First-principles data

Within HSE06+SOC, electrons as charge carriers in PdNi3Zr2HfAs4 in Pm, No. 6 is found to have a S at carrier concentration 1e+18 cm⁻³ and T = 900 K of 0 μV K⁻¹, a S at carrier concentration 1e+19 cm⁻³ and T = 900 K of 0 μV K⁻¹, a S at carrier concentration 1e+20 cm⁻³ and T = 900 K of -4 μV K⁻¹ and a S at carrier concentration 1e+21 cm⁻³ and T = 900 K of -33 μV K⁻¹.
Holes in YPtSb in F-43m was studied in HSE06+SOC, where its S at carrier concentration 1e+18 cm⁻³ and T = 900 K equals 218 μV K⁻¹, its S at carrier concentration 1e+19 cm⁻³ and T = 900 K equals 298 μV K⁻¹ and its S at carrier concentration 1e+20 cm⁻³ and T = 900 K equals 143 μV K⁻¹.